Computed values

Calculations on Tl$_3$CdNa$_4$ (100) [#115] with r2SCAN yield a surface energy of 0.42 J m-2. Calculations on Sn$_3$PtSe$_4$S$_4$ (01$\bar{1}$8) [#164] with r2SCAN+rVV10 yield a surface energy of 0.60 J m-2. Calculations on WAl$_6$Sr$_4$O$_{16}$ (101) [#82] with r2SCAN (remark: may be polar) yield a surface energy of 1.30 J m-2. With r2SCAN, we obtain for Cr$_2$InTe$_4$ (210) [#227] a surface energy of 0.49 J m-2. Calculations on BiMgLa$_2$ (321) [#225] with r2SCAN (remark: perhaps lowered by a distortion) yield a surface energy of 0.50 J m-2. With r2SCAN, we obtain for the (010) surface of Ca5P8 [C2/m] a surface energy of 0.72 J m-2. Calculations on Hf$_3$YKCN$_4$ (10$\bar{1}$7) [#186] with r2SCAN (remark: may be polar) yield a surface energy of 2.21 J m-2. With r2SCAN, we obtain for Bi$_2$YLi (112) [#129] a surface energy of 0.61 J m-2. With r2SCAN+rVV10, we obtain for a (301) slab of downeyite (SeO$_2$) a surface energy of 0.43 J m-2. With r2SCAN, we obtain for the (10-10) surface of Hf3ZrN4 [P63/mmc] a surface energy of 2.06 J m-2. With r2SCAN, we obtain for BePt$_6$IrTiSi (001) [#107] a surface energy of 1.79 J m-2. With r2SCAN+rVV10, we obtain for AgSi$_2$As$_3$ (310) [#36] a surface energy of 0.74 J m-2.